Na2TaNbO6 (P4/m) by DFT (LDA) (remark: doubtful: the cell and its end members may not have kept one structure) → energy of mixing from NaNbO3 and NaTaO3 in the P4/mbm structure 0.401 meV/atom